compound	system	theory	remark	result
bare Mo(110) slab	C atom (in C4H4S; bonded to H and 2 C, and to Mo of the surface; C-C 1.43 Å, C-surface Mo 2.59 Å) of reacted thiophene (rearranged), adsorbate coverage of 0.89 per nm²	r²SCAN ΔSCF on r²SCAN+rVV10 geometries	its lab check passed, but had no case like this; other products may be lower	core-level C 1s binding energy (from the Fermi level, calibrated to one measured line) 284.56 eV
α-cristobalite SiO2(101) slab with 4.9 Si-bound CH3 per nm² of surface	C atom (in C2H6N; bonded to 3 H and N; 0.2 Å above the adsorbate-free surface's top heavy atom; one of 2 alike) of reacted Sn(NMe2)4 (split into C7H21N3Sn (with CH3 from the slab, with no bond to the surface) and C2H6N (on Si)), adsorbate coverage of 0.61 per nm²	HSE06 ΔSCF on r²SCAN+rVV10 geometries	its lab check passed, but had no case like this; other products may be lower	core-level C 1s binding energy (from the vacuum level of the adsorbate-free surface, calibrated to one measured line) 290.07 eV
bare Ru(0001) slab	C atom (bonded to H and 2 C, and to Ru of the surface; C-C 1.44 Å, C-surface Ru 2.59 Å) of intact adsorbed PhSH, adsorbate coverage of 0.99 per nm²	RPBE ΔSCF on r²SCAN+rVV10 geometries	its lab check passed, but had no case like this; at best metastable, as a reacted form is lower	core-level C 1s binding energy (from the Fermi level, calibrated to one measured line) 284.68 eV
amorphous Al2O3 with 7.2 OH per nm²	C atom (bonded to 3 H and Si; one of 3 alike) of intact adsorbed SiMe3(OH), coverage 0.90 per nm²	PBEsol ΔSCF on r²SCAN+rVV10 geometries	its lab check passed, but had no case like this; one small patch, and a learned potential made the glass; the surface is metastable, as it has a lower form	core-level C 1s binding energy (from the vacuum level of the adsorbate-free surface, calibrated to one measured line) 290.10 eV
(2×1)-reconstructed Si(100) surface with each dimer atom capped by one F	C atom (in C5H5N; bonded to H, C and N) of reacted pyridine (inserted into a surface Si-Si bond), adsorbate coverage of 0.85 per nm²	PBEsol ΔSCF on r²SCAN+rVV10 geometries	other products may be lower	core-level C 1s binding energy (from the vacuum level of the adsorbate-free surface, calibrated to one measured line) 290.95 eV
bare monoclinic HfO2(-111)	C atom (bonded to 3 H and N; one of 4 alike) of intact adsorbed Hf(NEtMe)4, coverage 0.76 per nm²	r²SCAN ΔSCF on r²SCAN+rVV10 geometries	its lab check passed, but had no case like this	core-level C 1s binding energy (from the vacuum level of the adsorbate-free surface, calibrated to one measured line) 290.09 eV